Relaxed structures from a DFT study of interstitial C at the threading screw (c-type) dislocation in AlN (P63mc)

They can include metastable forms and reference structures, such as a clean host or a free molecule. Learned potentials proposed many of the starting structures, and made any amorphous part.

The defect in the dipole's cell (Al336CN336, charge +1, net moment 1 μB), relaxed in r2SCAN:
673
Lattice="17.0646 -18.8737 2.4891 20.2065 18.8737 -2.4891 0 0 9.9566" pbc="T T T"
N 26.643 11.68 -1.425
N 17.374 11.68 -1.335
N 15.831 14.346 -1.335
N 20.458 11.695 -1.212
N 23.553 11.69 -1.242
N 18.904 14.412 -1.122
N 22.004 14.404 -1.067
Al 14.233 9.887 -1.015
Al 26.673 9.881 -0.878
Al 15.803 7.223 -0.814
Al 17.352 9.888 -0.764
Al 15.794 12.551 -0.833
N 20.445 17.114 -0.83
Al 25.131 7.179 -0.737
Al 20.455 9.89 -0.653
Al 23.565 9.885 -0.69
Al 25.118 12.579 -0.684
Al 18.902 7.194 -0.634
Al 22.013 7.191 -0.606
Al 18.898 12.59 -0.635
Al 22.008 12.585 -0.585
Al 17.347 4.507 -0.537
Al 23.586 4.498 -0.479
Al 17.334 15.284 -0.549
Al 20.455 4.501 -0.435
Al 20.451 15.282 -0.416
Al 18.893 1.813 -0.199
Al 21.994 1.809 -0.168
Al 25.094 1.82 -0.184
N 31.165 1.918 -0.222
N 4.918 4.508 -0.12
Al 17.306 -0.877 0.119
Al 20.415 -0.883 0.126
Al 1.802 0.887 0.059
Al 4.9 0.884 0.072
Al 35.953 0.886 0.088
C 27.966 1.147 0.111
N 7.984 4.616 0.092
Al 14.115 -0.919 0.209
Al 23.504 -0.891 0.198
Al 7.941 0.928 0.241
Al 32.732 0.926 0.159
N 9.335 2.077 0.169
N 32.828 4.524 0.156
N 27.962 -2.085 0.299
N 9.601 7.206 0.408
Al 15.766 -3.576 0.505
Al 26.53 -1.015 0.456
Al 6.458 3.595 0.471
N 11.066 -4.499 0.596
Al 25.057 -3.626 0.594
N 11.161 4.505 0.592
N 11.157 9.889 0.559
N 29.781 -4.503 0.693
Al 29.654 -1.415 0.738
Al 11.062 1.498 0.673
N 29.696 4.479 0.664
Al 12.664 -3.526 0.825
Al 7.981 6.347 0.809
N 12.712 7.205 0.768
Al 26.598 -6.356 0.926
Al 31.326 3.557 0.855
Al 9.45 3.772 0.88
N 28.19 7.186 0.872
N 14.261 9.899 0.886
N 7.976 -4.487 1.046
Al 28.08 -3.778 1.013
N 12.871 1.962 1.044
N 26.635 9.874 1.021
N 31.464 -1.914 1.073
N 26.618 4.469 1.135
N 14.282 4.555 1.108
N 15.819 7.212 1.087
N 17.363 9.903 1.135
N 15.806 12.604 1.063
Al 11.132 -6.281 1.172
N 9.56 -1.737 1.212
Al 11.12 6.303 1.173
N 25.088 7.18 1.16
N 20.452 9.897 1.248
N 23.545 9.892 1.21
N 25.091 12.594 1.218
Al 9.576 -8.984 1.307
Al 29.742 -6.305 1.286
N 4.899 -4.477 1.333
Al 29.779 6.279 1.266
N 18.903 7.185 1.266
N 21.997 7.184 1.296
Al 12.675 8.995 1.328
N 18.905 12.612 1.264
N 21.999 12.602 1.315
N 17.35 15.323 1.344
N 17.345 4.476 1.362
N 23.54 4.478 1.423
Al 8.016 -6.298 1.542
Al 9.563 -3.617 1.502
N 6.428 -1.775 1.514
N 27.919 1.648 1.482
N 20.44 4.476 1.465
Al 28.224 8.982 1.458
Al 14.226 11.685 1.479
N 20.45 15.307 1.483
Al 31.315 -3.651 1.613
N 3.348 -1.768 1.647
N 34.391 -1.729 1.58
N 15.762 1.75 1.597
Al 28.165 3.591 1.597
Al 12.703 3.681 1.566
Al 14.237 6.344 1.585
Al 26.665 6.291 1.637
Al 15.789 9.007 1.627
N 18.866 1.771 1.701
N 21.949 1.773 1.732
N 24.97 1.784 1.696
Al 25.108 8.982 1.719
Al 17.341 11.691 1.742
Al 26.653 11.652 1.657
Al 15.772 14.387 1.719
Al 17.334 6.299 1.827
Al 18.894 8.992 1.805
Al 22.001 8.992 1.84
Al 23.555 11.683 1.835
Al 6.467 -3.609 1.903
Al 15.769 3.608 1.93
Al 20.443 6.297 1.932
Al 23.552 6.3 1.884
Al 20.447 11.689 1.864
N 17.297 -0.928 2.014
N 20.416 -0.922 2.027
N 1.795 0.928 1.958
N 4.901 0.931 1.977
N 35.937 0.942 1.977
Al 25.088 3.621 2.034
Al 18.886 14.388 1.953
Al 22.002 14.38 2.009
Al 3.357 -3.599 2.058
N 14.091 -0.975 2.13
N 23.52 -0.927 2.105
N 7.945 0.94 2.105
N 32.69 1.015 2.076
Al 18.877 3.604 2.102
Al 21.983 3.607 2.132
Al 7.885 -0.888 2.211
Al 32.773 -0.914 2.178
Al 10.675 -0.725 2.193
Al 14.128 0.948 2.201
Al 20.445 17.072 2.242
N 18.873 -14.372 2.307
N 18.869 -3.609 2.285
N 21.981 -3.613 2.324
N 26.566 -0.968 2.304
Al 1.799 -0.906 2.347
Al 4.894 -0.91 2.318
Al 35.954 -0.9 2.329
N 15.749 -14.366 2.381
N 15.75 -3.616 2.4
Al 29.087 0.581 2.418
Al 26.347 0.845 2.446
Al 17.303 0.912 2.36
Al 20.4 0.912 2.415
N 10.971 0.991 2.429
N 6.475 3.621 2.377
N 17.321 -11.683 2.495
N 20.431 -11.678 2.477
N 18.877 -8.987 2.52
N 17.319 -6.296 2.499
N 20.429 -6.294 2.459
N 25.085 -3.633 2.5
Al 23.452 0.913 2.455
N 23.526 -11.648 2.606
N 15.77 -8.996 2.623
N 21.982 -8.98 2.563
N 23.541 -6.308 2.57
N 29.609 -1.082 2.602
N 14.207 -11.667 2.665
N 14.208 -6.336 2.689
N 12.636 -3.681 2.731
Al 15.735 -1.766 2.743
Al 18.857 -1.782 2.696
Al 21.957 -1.789 2.741
Al 3.356 1.784 2.651
Al 34.385 1.789 2.704
N 9.555 3.696 2.739
N 8.027 6.326 2.709
Al 17.323 -15.289 2.839
Al 20.426 -15.294 2.835
N 25.1 -9 2.752
N 26.642 -6.335 2.825
Al 6.437 1.785 2.762
N 31.282 3.68 2.757
N 12.644 -8.989 2.873
Al 20.419 -4.481 2.944
N 28.168 -3.716 2.884
Al 25.029 -1.818 2.919
Al 14.216 -15.281 2.985
Al 18.881 -12.595 3.016
N 11.075 -11.679 2.971
Al 17.323 -4.477 2.982
Al 9.494 1.849 3.038
Al 4.912 4.485 2.955
Al 15.781 -12.587 3.107
Al 21.973 -12.588 3.074
Al 17.337 -9.894 3.136
Al 20.427 -9.889 3.109
Al 18.879 -7.184 3.08
Al 21.969 -7.184 3.121
N 11.083 -6.302 3.073
Al 23.512 -4.499 3.053
N 11.161 6.279 3.074
Al 23.513 -9.876 3.234
N 9.534 -8.99 3.206
Al 15.791 -7.2 3.193
N 29.779 -6.285 3.187
Al 14.24 -4.536 3.18
Al 28.108 -1.904 3.243
Al 7.98 4.522 3.224
Al 32.9 4.544 3.198
N 29.735 6.303 3.162
N 12.711 8.976 3.228
Al 12.679 -12.568 3.345
Al 14.235 -9.881 3.31
Al 25.063 -7.21 3.309
Al 26.584 -4.546 3.349
Al 12.725 -1.958 3.32
Al 31.338 1.947 3.311
N 7.955 -6.331 3.443
N 9.422 -3.726 3.372
N 28.192 8.989 3.358
N 14.264 11.68 3.377
Al 26.634 -9.881 3.488
Al 12.679 -7.197 3.47
N 31.301 -3.527 3.515
N 12.672 3.523 3.463
N 28.056 3.707 3.47
N 14.252 6.275 3.479
N 26.609 6.324 3.542
Al 9.568 7.192 3.479
N 15.81 8.981 3.526
Al 11.124 -9.89 3.607
Al 28.185 -7.195 3.607
N 25.082 8.991 3.62
Al 11.124 9.886 3.639
N 17.367 11.685 3.639
N 26.634 11.669 3.558
N 15.833 14.388 3.604
Al 11.1 -4.511 3.661
Al 11.076 4.497 3.689
Al 29.736 4.518 3.712
N 17.351 6.272 3.726
N 18.907 8.979 3.704
N 21.998 8.985 3.742
N 23.549 11.697 3.737
Al 9.567 -7.206 3.827
Al 29.712 -4.51 3.788
N 6.427 -3.577 3.813
N 10.963 -1.377 3.794
N 15.788 3.565 3.821
N 20.447 6.276 3.832
N 23.537 6.278 3.787
N 20.456 11.693 3.765
N 29.576 1.405 3.863
N 25.071 3.58 3.94
Al 12.664 7.191 3.858
Al 28.215 7.208 3.941
N 18.911 14.4 3.856
N 22.009 14.404 3.911
N 3.339 -3.571 3.957
N 18.887 3.575 4
N 21.983 3.575 4.033
Al 14.228 9.885 3.965
N 7.905 -0.869 4.059
N 32.787 -0.829 4.093
N 14.123 0.867 4.115
Al 26.662 9.879 4.104
Al 15.791 12.575 4.127
N 20.473 17.106 4.143
Al 7.966 -4.594 4.161
Al 9.287 -2.057 4.197
N 1.795 -0.876 4.245
N 4.882 -0.876 4.217
N 35.954 -0.867 4.223
Al 14.197 4.489 4.161
Al 15.777 7.193 4.164
Al 25.093 7.22 4.245
Al 17.341 9.885 4.211
Al 31.146 -1.768 4.262
N 17.305 0.878 4.253
N 20.418 0.883 4.314
N 26.508 0.866 4.264
Al 12.455 1.767 4.274
Al 27.888 2.062 4.344
Al 26.606 4.601 4.267
Al 18.885 7.192 4.342
Al 20.447 9.89 4.326
Al 23.553 9.898 4.289
Al 18.898 12.582 4.343
Al 25.117 12.583 4.294
Al 4.9 -4.502 4.411
N 23.5 0.882 4.353
Al 17.312 4.497 4.438
Al 21.994 7.198 4.375
Al 22.006 12.587 4.394
Al 17.349 15.266 4.432
Al 20.429 4.502 4.542
Al 23.533 4.51 4.506
Al 6.433 -1.808 4.65
N 15.804 -1.822 4.639
N 18.891 -1.809 4.595
N 22.001 -1.81 4.64
Al 34.365 -1.796 4.61
N 3.39 1.812 4.55
Al 15.702 1.805 4.617
N 34.481 1.844 4.591
Al 20.459 15.277 4.561
N 17.314 -15.254 4.737
N 20.428 -15.26 4.735
Al 3.348 -1.807 4.731
N 6.526 1.809 4.663
N 20.441 -4.497 4.845
N 25.131 -1.811 4.815
Al 18.851 1.811 4.773
Al 21.954 1.817 4.827
Al 25.032 1.823 4.815
N 14.193 -15.238 4.875
N 18.881 -12.575 4.915
N 17.331 -4.504 4.881
N 9.712 1.855 4.896
N 4.947 4.5 4.858
N 15.766 -12.567 5.005
N 21.989 -12.57 4.975
N 17.332 -9.891 5.035
N 20.438 -9.882 5.01
N 18.885 -7.192 4.98
N 21.994 -7.188 5.021
N 23.559 -4.503 4.955
Al 1.834 0.887 5.035
Al 36.019 0.894 5.042
Al 17.314 -17.084 5.136
N 23.544 -9.876 5.132
N 15.79 -7.222 5.091
N 14.266 -4.611 5.076
N 28.288 -1.832 5.112
Al 17.342 -0.88 5.087
Al 20.433 -0.883 5.104
Al 4.943 0.881 5.061
N 8.065 4.514 5.114
N 32.943 4.641 5.086
N 12.654 -12.529 5.233
N 14.214 -9.87 5.207
N 25.106 -7.205 5.206
N 26.67 -4.522 5.237
N 12.91 -2.071 5.154
Al 14.302 -0.923 5.235
Al 23.537 -0.883 5.186
Al 8.137 0.922 5.17
Al 33.003 0.925 5.174
N 31.598 2.089 5.153
Al 18.88 -14.392 5.384
N 26.669 -9.888 5.386
N 12.65 -7.202 5.372
Al 18.885 -3.577 5.364
Al 21.985 -3.582 5.403
Al 26.709 -0.892 5.358
N 9.615 7.194 5.377
Al 15.78 -14.386 5.461
N 11.093 -9.884 5.507
N 28.232 -7.2 5.506
Al 20.433 -6.278 5.539
Al 15.79 -3.592 5.466
Al 6.485 3.579 5.466
N 11.158 9.883 5.538
Al 17.34 -11.692 5.573
Al 20.431 -11.687 5.555
Al 18.887 -8.984 5.597
Al 21.978 -8.979 5.645
Al 17.341 -6.283 5.574
N 11.087 -4.501 5.561
Al 25.089 -3.589 5.589
Al 11.179 -1.497 5.649
N 11.184 4.501 5.583
N 29.749 4.516 5.603
Al 14.243 -11.666 5.737
Al 23.516 -11.673 5.694
Al 15.801 -8.997 5.703
N 9.537 -7.2 5.728
Al 23.533 -6.286 5.651
N 29.801 -4.499 5.68
Al 29.881 1.534 5.67
Al 25.08 -8.993 5.831
Al 14.269 -6.344 5.782
Al 9.586 3.525 5.803
Al 31.474 3.817 5.835
Al 8.023 6.291 5.78
N 12.709 7.192 5.755
N 28.192 7.205 5.843
Al 12.682 -8.989 5.949
Al 26.634 -6.304 5.901
Al 12.796 -3.769 5.86
Al 28.192 -3.553 5.93
N 14.262 9.885 5.863
N 9.371 -1.96 6.01
N 14.271 4.487 6.044
N 26.645 9.898 6.004
N 15.839 12.555 6.028
Al 11.129 -11.673 6.054
Al 11.129 -6.299 6.137
N 7.964 -4.551 6.066
N 15.813 7.19 6.059
N 25.09 7.202 6.148
N 17.369 9.881 6.11
N 31.347 -1.74 6.207
N 12.685 1.737 6.211
N 28.079 1.938 6.155
N 26.626 4.54 6.169
Al 11.118 6.282 6.163
Al 29.795 6.32 6.219
N 18.907 7.179 6.243
N 20.456 9.894 6.227
N 23.548 9.901 6.19
N 18.914 12.603 6.245
N 25.103 12.607 6.194
Al 9.575 -8.989 6.283
Al 29.737 -6.289 6.276
N 4.9 -4.471 6.311
N 17.348 4.478 6.341
N 22.002 7.183 6.276
Al 12.676 8.985 6.306
N 22.006 12.605 6.295
N 17.37 15.313 6.342
N 20.451 4.473 6.444
N 23.553 4.468 6.407
Al 28.231 8.999 6.436
Al 14.237 11.672 6.446
Al 8.01 -6.339 6.545
Al 9.542 -3.679 6.53
Al 31.311 -3.623 6.547
N 34.458 -1.776 6.513
N 6.478 -1.746 6.546
N 15.816 1.778 6.52
Al 12.684 3.618 6.498
Al 14.232 6.3 6.539
N 20.465 15.308 6.461
N 3.369 -1.766 6.632
Al 28.231 3.702 6.592
Al 15.789 8.99 6.6
Al 26.676 11.687 6.636
N 18.895 1.774 6.674
N 22.003 1.772 6.725
N 25.136 1.75 6.716
Al 26.67 6.338 6.65
Al 25.114 9.002 6.703
Al 17.358 11.662 6.721
Al 15.833 14.3 6.717
Al 17.337 6.297 6.805
Al 18.901 8.983 6.783
Al 22.007 8.992 6.819
Al 20.456 11.687 6.843
Al 23.566 11.692 6.814
Al 6.474 -3.603 6.883
N 1.842 0.927 6.936
N 36.041 0.935 6.947
Al 15.778 3.612 6.908
Al 20.449 6.294 6.911
Al 23.561 6.299 6.863
Al 18.907 14.382 6.935
N 17.349 -17.052 7.032
Al 3.364 -3.597 7.04
N 17.343 -0.926 6.993
N 20.447 -0.921 7.004
N 4.953 0.932 6.956
N 33.091 0.925 7.027
Al 25.122 3.618 7.006
Al 22.016 14.383 6.988
N 14.296 -0.939 7.101
N 23.562 -0.923 7.079
Al 30.123 -0.795 7.123
N 8.158 0.978 7.09
Al 18.888 3.605 7.077
Al 22 3.605 7.119
Al 8.111 -0.944 7.157
Al 32.989 -0.897 7.188
Al 11.579 0.711 7.188
Al 14.363 0.888 7.212
Al 20.468 17.074 7.225
N 18.894 -14.37 7.284
N 18.886 -3.608 7.265
N 21.997 -3.609 7.302
Al 1.823 -0.907 7.325
Al 4.934 -0.908 7.301
N 26.754 -0.897 7.296
Al 36.001 -0.906 7.299
Al 17.348 0.914 7.335
N 15.788 -14.354 7.36
N 20.439 -6.295 7.438
N 15.774 -3.617 7.372
N 11.264 -1.005 7.417
Al 20.439 0.912 7.391
Al 23.556 0.914 7.422
Al 26.777 1.004 7.372
N 30.15 0.973 7.373
N 6.5 3.618 7.361
N 17.337 -11.676 7.473
N 20.445 -11.681 7.456
N 18.886 -8.986 7.498
N 21.994 -8.986 7.543
N 17.331 -6.296 7.475
N 23.552 -6.299 7.55
N 25.115 -3.607 7.482
N 23.552 -11.678 7.59
N 14.239 -11.629 7.636
N 15.783 -8.982 7.602
Al 3.392 1.784 7.627
N 25.106 -9.004 7.728
N 14.226 -6.321 7.682
N 12.693 -3.696 7.72
Al 18.888 -1.78 7.678
Al 21.989 -1.782 7.717
Al 6.513 1.768 7.698
Al 34.552 1.796 7.734
N 9.615 3.68 7.708
N 31.404 3.722 7.689
N 8.041 6.336 7.671
Al 17.349 -15.287 7.817
Al 20.447 -15.295 7.812
N 12.652 -8.975 7.849
N 26.656 -6.338 7.791
N 28.211 -3.678 7.827
Al 15.808 -1.782 7.764
Al 25.108 -1.764 7.841
Al 31.681 1.88 7.814
Al 14.259 -15.265 7.943
Al 20.433 -4.48 7.922
Al 4.926 4.479 7.937
Al 18.893 -12.593 7.994
N 11.1 -11.655 7.956
N 11.088 -6.276 8.038
Al 17.338 -4.481 7.956
Al 23.533 -4.483 8.03
Al 12.752 -1.851 8.028
Al 15.798 -12.575 8.079
Al 21.987 -12.597 8.056
Al 17.345 -9.889 8.115
Al 20.436 -9.89 8.088
Al 18.887 -7.184 8.059
Al 21.98 -7.184 8.098
N 11.166 6.301 8.065
N 29.769 6.316 8.12
Al 23.527 -9.892 8.209
N 9.54 -8.969 8.184
Al 15.804 -7.192 8.179
N 29.778 -6.298 8.177
Al 14.27 -4.518 8.207
Al 8.009 4.536 8.153
Al 32.959 4.552 8.217
N 12.715 8.986 8.206
Al 12.731 -12.505 8.328
Al 14.25 -9.857 8.289
Al 25.073 -7.21 8.279
Al 26.615 -4.544 8.279
Al 9.526 1.958 8.294
N 28.199 8.979 8.336
N 14.269 11.676 8.347
Al 12.685 -7.183 8.443
N 7.996 -6.272 8.439
N 31.427 -3.704 8.423
N 9.574 -3.524 8.427
Al 28.113 -1.955 8.419
N 28.361 3.524 8.442
N 12.827 3.724 8.367
N 14.294 6.33 8.44
Al 26.636 -9.893 8.463
N 26.672 6.248 8.543
Al 9.569 7.195 8.463
N 15.823 8.997 8.501
Al 11.133 -9.867 8.586
Al 28.186 -7.2 8.589
Al 11.149 4.512 8.65
N 25.102 8.97 8.601
Al 11.123 9.88 8.617
Al 11.171 -4.495 8.659
Al 29.759 -4.508 8.745
Al 29.871 4.56 8.7
N 17.367 6.28 8.707
N 18.916 8.979 8.684
N 22.007 8.98 8.719
Al 9.584 -7.184 8.818
N 6.458 -3.561 8.774
N 29.863 -1.339 8.786
N 11.287 1.37 8.782
N 15.823 3.578 8.818
N 20.462 6.274 8.811
N 23.559 6.265 8.76
Al 12.682 7.205 8.824
N 3.357 -3.569 8.938
Al 29.407 1.788 8.931
N 25.136 3.547 8.898
Al 28.243 7.195 8.931
N 32.934 -0.841 9.045
N 18.914 3.576 8.977
N 22.017 3.574 9.017
Al 8.046 -4.485 9.12
N 8.118 -0.864 9.072
N 14.346 0.868 9.059
Al 31.539 -2.02 9.21
Al 9.785 -1.763 9.227
N 1.816 -0.875 9.225
N 4.935 -0.874 9.194
N 35.987 -0.865 9.201
N 17.365 0.88 9.234
Al 12.961 2.056 9.19
Al 26.766 4.445 9.2
Al 14.281 4.595 9.161
N 20.45 0.881 9.288
N 23.562 0.87 9.313
Al 4.93 -4.49 9.387
N 26.721 0.828 9.45
N 3.353 1.813 9.526
Al 6.537 -1.8 9.567
N 18.864 -1.806 9.578
N 21.974 -1.812 9.616
Al 34.431 -1.789 9.638
N 6.442 1.825 9.593
N 34.352 1.817 9.636
N 17.341 -15.254 9.719
N 20.448 -15.26 9.712
Al 3.381 -1.803 9.702
N 15.728 -1.806 9.665
N 25.046 -1.849 9.739
Al 15.812 1.812 9.659
N 20.425 -4.497 9.822
N 14.244 -15.244 9.852
N 18.886 -12.571 9.894
N 17.307 -4.495 9.859
N 23.53 -4.518 9.929
N 12.547 -1.854 9.885
N 15.777 -12.558 9.98
N 21.994 -12.576 9.955
N 17.327 -9.88 10.014
N 20.434 -9.883 9.988
N 18.874 -7.187 9.959
N 21.982 -7.193 9.997
Al 17.369 -17.084 10.121
N 23.537 -9.884 10.106
N 15.767 -7.19 10.076
N 14.189 -4.511 10.097
N 12.686 -12.524 10.228
N 14.216 -9.859 10.188
N 25.083 -7.233 10.178
N 26.603 -4.615 10.179
N 12.638 -7.188 10.341
Al 18.869 -3.576 10.342
Al 15.808 -14.374 10.435
Al 18.897 -14.388 10.363
N 26.667 -9.889 10.365
Al 21.968 -3.585 10.379
Al 20.435 -11.688 10.533
N 11.099 -9.871 10.483
N 28.221 -7.207 10.492
Al 20.425 -6.278 10.516
Al 17.345 -11.683 10.551
Al 18.884 -8.98 10.576
Al 21.974 -8.982 10.62
Al 17.33 -6.274 10.556
Al 23.519 -6.298 10.625
Al 14.261 -11.653 10.725
Al 23.521 -11.677 10.664
Al 15.794 -8.976 10.683
N 9.541 -7.191 10.715
Al 25.07 -9.008 10.808
Al 14.23 -6.288 10.755
Al 12.685 -8.972 10.929
Al 11.151 -11.656 11.029
N 17.299 -17.059 12.022
